O6PbSn2 (P2_1/c), carriers: electrons, level: amset-hse06, length: 40, thickness: 5, oxide: 1.5, gates: 1, supply: 1, off: -10
functional: HSE
n-FET subthreshold swing: 64 mV per decade
DIBL (n-type device): 24 mV/V
electron drift mobility along the source–drain axis: 281 cm² V⁻¹ s⁻¹
Fröhlich scattering rate of electrons in the channel: 33.3 per ps

ordered Ga0.2Al0.8Sb (R3m), carriers: electrons, level: amset-hse06, length: 16, thickness: 5, oxide: 1, gates: 2, supply: 0.7, off: -8
functional: HSE
n-FET subthreshold swing: 67 mV per decade
DIBL (n-type device): 45 mV/V
electron drift mobility along the source–drain axis: 3930 cm² V⁻¹ s⁻¹
Fröhlich scattering rate of electrons in the channel: 3.4 per ps

In2TeO6 (P42/mnm), carriers: electrons, level: amset-hse06, length: 40, thickness: 5, oxide: 1.5, gates: 1, supply: 1, off: -10
functional: HSE
n-FET subthreshold swing: 63 mV per decade
DIBL (n-type device): 18 mV/V
electron drift mobility along the source–drain axis: 222 cm² V⁻¹ s⁻¹
Fröhlich scattering rate of electrons in the channel: 35.3 per ps